Simulation summary

With PBE, we obtain for VNbC2 (P4/mmm) a mass density of 6.788 g/cm^3, an avg. NN distance rNN of 2.167 Å, a lattice parameter a of 3.078 Å, a c of 4.334 Å and an average distance from the V site to its 6 nearest neighbors of 2.173 Å.
Calculations on In4As3P (#215) with PBE (remark: doubtful; without LO-TO splitting) yield a highest optical phonon frequency at Γ of 276 cm-1.
Calculations on cubic perovskite GeTiO3 with mBJ (remark: doubtful) yield a conduction-band effective mass of 0.76 m₀.
Calculations on Pt4GeSi3 (#6) (uniaxial strain ε = -1% along [010]) with MACE-MPA-0 (machine-learned potential) yield an atomic volume of 15.5 Å³ per atom.
Calculations on BaSrZr2O6 (P4/mmm) (+1% biaxial strain in the (001) plane) with rigid-ion Morse (force field) yield an atomic volume of 14.8 Å³ per atom.
With GFN1-xTB (tight binding), we obtain for Si5GeN8 (#6) (uniaxial strain ε = -1.2% along [010]) a harmonic average of the effective mass of holes over crystal directions of 1.867 m₀, an elastic strain energy of 1.657 meV atom⁻¹ and an applied uniaxial stress (σ > 0 for tension) of -3.840 GPa.
Calculations on ZrSi5N8 (#82) (uniaxial strain ε = -1.6% along [100]) with HSE06@PBE yield a computed band gap Eg of 4.35 eV.
With PBE, we obtain for V3Mn3Sn2 (#6) (uniaxial strain ε = +1% along [010]) (remark: doubtful) a net magnetic moment μ of 0.59 μ_B/atom.
Calculations on VTaSe4 (P-6m2) (-3% biaxial strain in the (0001) plane, other dimensions held) with PBE+D3(BJ) yield a DOS near EF (about ±0.2 eV) of 0.641 states/eV per atom, a near-EF spin polarization of -12.96 %, a largest atomic spin magnetic moment of 0.831 μ_B, an elastic strain energy of 24.73 meV atom⁻¹ and a mean in-plane stress σ∥ (positive = tensile) of -6.671 GPa.
Calculations on Rb2Bi2Fe2O7 (#164) with r2SCAN yield a largest atomic spin magnetic moment of 3.940 μ_B.
Calculations on WAl (Imma) with PBEsol yield an atomic volume of 15.2 Å³ per atom.
With PBE, we obtain for cadmium tin diphosphide (CdSnP2) (#156) (at 3 gigapascals) an atomic volume of 25.3 Å³ per atom.
With optB86b-vdW, we obtain for HfGeSi2O8 (#6) a harmonic average of the effective mass of holes over crystal directions of 1.647 m₀.
Calculations on Li2ZnOSe (#123) with MACE-MPA-0 (machine-learned potential) yield an elastic stiffness coefficient c44 of 50.20 GPa.
With PBE+U, we obtain for Mg2SeSO8 (#38) a conduction-band effective mass of 0.68 m₀.
Calculations on PbGeSe2 (#99) with PBE (remark: doubtful: it includes the strain energy of another functional's geometry) yield a ΔEf of -0.20 eV atom⁻¹.
With MACE-MPA-0 (machine-learned potential), we obtain for Ba2BiVO6 (Pm) an isotropic shear modulus μ (Hill approximation) of 21.35 GPa and an isotropic Young's modulus in the Voigt–Reuss–Hill (VRH) scheme of 56.88 GPa.
Calculations on BiSbTe4 (P-6m2) with LDA yield a DOS near EF (about ±0.2 eV) of 0.718 states/eV per atom.
With r2SCAN, we obtain for Ni3Cu3Al2 (#25) an atomic volume of 11.5 Å³ per atom.
Calculations on Sr2HfZrO6 (#51) with PBE yield an atomic volume of 14.1 Å³ per atom.
Calculations on titanium monoaluminide (TiAl) (#129) with r2SCAN (remark: without LO-TO splitting) yield a highest optical phonon frequency at Γ of 293 cm-1.
Calculations on In4Te2SeS (#156) (under biaxial strain of -4.5% in the (0001) plane) with PBE0 yield a computed minimum direct energy gap of 1.578 eV.
Calculations on Pb3Sn2S5 (C2/m) (+1.12% shear strain between [100] and [010]) with r2SCAN yield an avg. NN distance rNN of 2.816 Å and a longest Sn–X distance (X = first-shell neighbor) of 3.280 Å.
Calculations on Ni3CuAl4 (#166) (under biaxial strain of +2% in the (0001) plane) with PBEsol yield an atomic volume of 12.4 Å³ per atom.